Calculated properties

We ran r2SCAN on HSE06 geometries on Os on Hf's site in monoclinic HfO2 [P21/c] (charge +1, spin 3/2, about C1 symmetry, nucleus: O with 1 Os at 1.94 Å and 2 Hf at 2.11 Å, 1.94 Å from the atom with the most spin) (remark: in a test radical the isotropic part was over 25% off the all-electron value) and found that its isotropic hyperfine parameter a for ¹⁷O is -6.04 MHz and its anisotropic ¹⁷O hyperfine coupling constant b (A∥ = a + 2b) is -3.94 MHz.

When a La dopant on an Al site adjacent to a Ga dopant on an Al site in α-Al2O3 [R-3c] (charge -1, spin 1/2, about C1 symmetry, nucleus: O with 3 Al at 1.79 to 1.91 Å and 1 Ga at 2.00 Å, 2.0 Å from the atom with the most spin) is calculated with r2SCAN on HSE06 geometries (remark: this charge is never the stable one; in a test radical the isotropic part was over 25% off the all-electron value), the isotropic hyperfine parameter a for ¹⁷O is -139 MHz and the anisotropic ¹⁷O hyperfine coupling constant b (A∥ = a + 2b) is -15.1 MHz.

We ran r2SCAN on HSE06 geometries on a W dopant on a Zr site in monoclinic ZrO2 [P21/c] (charge -1, spin 3/2, about C1 symmetry, nucleus: O with 3 Zr at 2.13 to 2.28 Å and 1 W at 2.20 Å, 2.2 Å from the atom with the most spin) (remark: in a test radical the isotropic part was over 25% off the all-electron value) and found that its isotropic hyperfine parameter a for ¹⁷O is -5.42 MHz and its anisotropic ¹⁷O hyperfine coupling constant b (A∥ = a + 2b) is 1.40 MHz.